First-principles data

Compound, Space group, Case, Method, E_form [eV]
Pd3Pb2Se2, R-3m, "neutral Pb interstitial, 28-atom cell, from the pure elements", DFT-r2SCAN, 2.0